amorphous As30Ge11Te43S16 was studied in r2SCAN+rVV10 (remark: a learned potential made the glass; this method failed its lab check; its conductivities tend to be low), where its thermal conductivity (Allen-Feldman, 300 K) equals 0.130 W/(m·K) and its thermal diffusivity D at room temperature equals 0.103 mm²/s.

melt-quenched amorphous C65B25N10 (density 2.802 g/cm³) was studied in r2SCAN+rVV10 (remark: a learned potential made the glass; this method failed its lab check; its conductivities tend to be low), where its thermal conductivity (Allen-Feldman, 300 K) equals 2.00 W/(m·K) and its thermal diffusivity D at room temperature equals 0.907 mm²/s.

amorphous Sb15Se54S31 was studied in r2SCAN+rVV10 (remark: a learned potential made the glass; this method failed its lab check; its conductivities tend to be low), where its thermal conductivity (Allen-Feldman, 300 K) equals 0.139 W/(m·K) and its thermal diffusivity D at room temperature equals 0.104 mm²/s.

melt-quenched amorphous Si0.56La0.36Al0.08O1.41N0.25 was studied in r2SCAN+rVV10 (remark: a learned potential made the glass; this method failed its lab check; its conductivities tend to be low), where its thermal conductivity (Allen-Feldman, 300 K) equals 0.679 W/(m·K) and its thermal diffusivity D at room temperature equals 0.335 mm²/s.

Within r2SCAN+rVV10, melt-quenched amorphous ZnO-GeO2-SnO2 (molar ratio 54:30:16) (remark: a learned potential made the glass; this method failed its lab check; its conductivities tend to be low) is found to have a thermal conductivity (Allen-Feldman, 300 K) of 0.730 W/(m·K) and a thermal diffusivity D at room temperature of 0.289 mm²/s.

Within r2SCAN+rVV10, melt-quenched amorphous H26N17Si57 (density 2.455 g/cm³) (remark: a learned potential made the glass; this method failed its lab check; its conductivities tend to be low) is found to have a thermal conductivity (Allen-Feldman, 300 K) of 0.703 W/(m·K) and a thermal diffusivity D at room temperature of 0.359 mm²/s.

Within r2SCAN+rVV10, melt-quenched amorphous Se55As39S6 (remark: a learned potential made the glass; this method failed its lab check; its conductivities tend to be low) is found to have a thermal conductivity (Allen-Feldman, 300 K) of 0.155 W/(m·K) and a thermal diffusivity D at room temperature of 0.114 mm²/s.

melt-quenched amorphous Si0.65La0.35O0.64N0.79 was studied in r2SCAN+rVV10 (remark: a learned potential made the glass; this method failed its lab check; its conductivities tend to be low), where its thermal conductivity (Allen-Feldman, 300 K) equals 0.715 W/(m·K) and its thermal diffusivity D at room temperature equals 0.363 mm²/s.

melt-quenched amorphous In2O3-SnO2-ZnO (33.1 mol% ZnO and 22.7 mol% In2O3, balance SnO2) was studied in r2SCAN+rVV10 (remark: a learned potential made the glass; this method failed its lab check; its conductivities tend to be low), where its thermal conductivity (Allen-Feldman, 300 K) equals 0.814 W/(m·K) and its thermal diffusivity D at room temperature equals 0.319 mm²/s.

melt-quenched amorphous Te56Ge23Sb11Ag10 was studied in r2SCAN+rVV10 (remark: a learned potential made the glass; this method failed its lab check; its conductivities tend to be low), where its thermal conductivity (Allen-Feldman, 300 K) equals 0.157 W/(m·K) and its thermal diffusivity D at room temperature equals 0.122 mm²/s.

melt-quenched amorphous HfO2-Al2O3-La2O3-ZrO2 (molar ratio 54.5:16.2:13.6:15.6) was studied in r2SCAN+rVV10 (remark: a learned potential made the glass; this method failed its lab check; its conductivities tend to be low), where its thermal conductivity (Allen-Feldman, 300 K) equals 0.802 W/(m·K) and its thermal diffusivity D at room temperature equals 0.335 mm²/s.

amorphous As32Si25Te43 was studied in r2SCAN+rVV10 (remark: a learned potential made the glass; this method failed its lab check; its conductivities tend to be low), where its thermal conductivity (Allen-Feldman, 300 K) equals 0.128 W/(m·K) and its thermal diffusivity D at room temperature equals 0.105 mm²/s.

melt-quenched amorphous Se50Sb35Ge15 was studied in r2SCAN+rVV10 (remark: a learned potential made the glass; this method failed its lab check; its conductivities tend to be low), where its thermal conductivity (Allen-Feldman, 300 K) equals 0.161 W/(m·K) and its thermal diffusivity D at room temperature equals 0.121 mm²/s.

Within r2SCAN+rVV10, melt-quenched amorphous Se51Ge35Sb14 (remark: a learned potential made the glass; this method failed its lab check; its conductivities tend to be low) is found to have a thermal conductivity (Allen-Feldman, 300 K) of 0.175 W/(m·K) and a thermal diffusivity D at room temperature of 0.125 mm²/s.

Within r2SCAN+rVV10, melt-quenched amorphous HfO2-Y2O3-ZrO2 (molar ratio 84.3:8.1:7.6) (remark: a learned potential made the glass; this method failed its lab check; its conductivities tend to be low) is found to have a thermal conductivity (Allen-Feldman, 300 K) of 0.825 W/(m·K) and a thermal diffusivity D at room temperature of 0.336 mm²/s.

melt-quenched amorphous SiO2-GeO2-CaO (molar ratio 56:36:8) was studied in r2SCAN+rVV10 (remark: a learned potential made the glass; this method failed its lab check; its conductivities tend to be low), where its thermal conductivity (Allen-Feldman, 300 K) equals 0.718 W/(m·K) and its thermal diffusivity D at room temperature equals 0.397 mm²/s.

Within r2SCAN+rVV10, melt-quenched amorphous Ge36Se31Sb18Si15 (remark: a learned potential made the glass; this method failed its lab check; its conductivities tend to be low) is found to have a thermal conductivity (Allen-Feldman, 300 K) of 0.187 W/(m·K) and a thermal diffusivity D at room temperature of 0.132 mm²/s.

melt-quenched amorphous In2O3/Ga2O3-doped SnO2 (13 mol% In2O3 and 5.3 mol% Ga2O3) was studied in r2SCAN+rVV10 (remark: a learned potential made the glass; this method failed its lab check; its conductivities tend to be low), where its thermal conductivity (Allen-Feldman, 300 K) equals 0.833 W/(m·K) and its thermal diffusivity D at room temperature equals 0.336 mm²/s.

Within r2SCAN+rVV10, amorphous B46N46H8 at 2.595 g/cm³ (remark: a learned potential made the glass; this method failed its lab check; its conductivities tend to be low) is found to have a thermal conductivity (Allen-Feldman, 300 K) of 1.73 W/(m·K) and a thermal diffusivity D at room temperature of 0.779 mm²/s.

melt-quenched amorphous SiO2-P2O5 (molar ratio 95.8:4.2) was studied in r2SCAN+rVV10 (remark: a learned potential made the glass; this method failed its lab check; its conductivities tend to be low), where its thermal conductivity (Allen-Feldman, 300 K) equals 0.869 W/(m·K) and its thermal diffusivity D at room temperature equals 0.537 mm²/s.

Within r2SCAN+rVV10, melt-quenched amorphous HfO2-Y2O3 (molar ratio 91.9:8.1) (remark: a learned potential made the glass; this method failed its lab check; its conductivities tend to be low) is found to have a thermal conductivity (Allen-Feldman, 300 K) of 0.853 W/(m·K) and a thermal diffusivity D at room temperature of 0.337 mm²/s.

melt-quenched amorphous In2O3-SnO2 (48.1 mol% In2O3, balance SnO2) was studied in r2SCAN+rVV10 (remark: a learned potential made the glass; this method failed its lab check; its conductivities tend to be low), where its thermal conductivity (Allen-Feldman, 300 K) equals 0.778 W/(m·K) and its thermal diffusivity D at room temperature equals 0.318 mm²/s.

Within r2SCAN+rVV10, melt-quenched amorphous ZrO2-La2O3 (molar ratio 70.1:29.9) (remark: a learned potential made the glass; this method failed its lab check; its conductivities tend to be low) is found to have a thermal conductivity (Allen-Feldman, 300 K) of 0.830 W/(m·K) and a thermal diffusivity D at room temperature of 0.363 mm²/s.

melt-quenched amorphous Bi2O3-Al2O3-WO3-TeO2 (molar ratio 27.9:15:14.3:42.9) was studied in r2SCAN+rVV10 (remark: a learned potential made the glass; this method failed its lab check; its conductivities tend to be low), where its thermal conductivity (Allen-Feldman, 300 K) equals 0.470 W/(m·K) and its thermal diffusivity D at room temperature equals 0.230 mm²/s.